Computed values

reaction N2H4* → 2 NH2* on Rh(111) precovered with 1.3 hfac per nm², 1.57 nm² cell, hfac: hexafluoroacetylacetonate; rev-vdW-DF2; TS bond distance of the cleaving N–N bond: 2.34 Å; magnitude of the TS imaginary frequency with the slab atoms held fixed: 126 cm-1; net Bader charge of the adsorbate at the transition state: -0.09 e; ΔZPE‡ (forward): -0.17 eV
GaAl3P4 (space group P-43m, no. 215), Ni-for-Al substitution, alloy with ordered site occupancies; HSE06 (remark: less sure for a partly filled d or f shell; a charge may not be stable; this method missed its lab check); (-2/-1) level relative to the valence band maximum: 2.12 eV; (-2/-1) level's depth below the conduction band minimum: 0.18 eV
gaseous LaCp2H, name: bis(cyclopentadienyl)hydridolanthanum; binary-encounter-Bethe (BEB) theory on G0W0 levels//ωB97X-D3(BJ) (remark: not checked against measurements); total ionization cross section at an incident electron energy of 8 eV: 0.00620 Å²; total ionization cross section at an incident electron energy of 10 eV: 1.75 Å²; total ionization cross section at an incident electron energy of 12 eV: 3.93 Å²; total ionization cross section at an incident electron energy of 15 eV: 7.87 Å²; total ionization cross section at an incident electron energy of 20 eV: 14.4 Å²; total ionization cross section at an incident electron energy of 30 eV: 23.4 Å²
(101) surface of α-cristobalite SiO2 bearing 2.4 trimethylsiloxy and 2.4 OH groups per square nanometer, C atom (in a molecule with no bond to the surface; bonded to H, C and N; 0.5 Å above the adsorbate-free surface's top heavy atom) of intact adsorbed imidazole, surface coverage 0.61 nm⁻²; HSE06 ΔSCF on r2SCAN+rVV10 geometries (remark: not checked against measurements; one of several forms of this termination); core-level C 1s binding-energy shift (relative to C bonded to H, C and N in gaseous imidazole, 1.37 and 1.37 Å from its heavy neighbours): -0.54 eV